Computed values

Crystal & Space group & System & Method & Remark & Result \\
\hline
Ta5N6 & P63/mcm & interstitial Ag & DFT (r2SCAN) & - & net Bader charge of silver 0.58 e; local magnetic moment on Ag 0 μ_B; V$_{rel}$ 11.2 Å^3; closest Ag-N contact 2.28 Å \\
Ag atom inserted into amorphous Pd$_{80}$Si$_{20}$ & - & initial guess: largest voids, structure relaxed, mean across sites & DFT (r2SCAN) & a learned potential made the glass & electrons lost by Ag at the lowest-barrier hop's transition state (Bader analysis) 0.10 e; volume enclosed by the zero-flux surfaces around Ag at the lowest-barrier hop's saddle point 15.7 Å^3; on-site magnetic moment of silver at the saddle point of the lowest-activation-energy hop 0 μ_B; minimum Ag–neighbour separation at the saddle point of the most facile hop 2.59 Å \\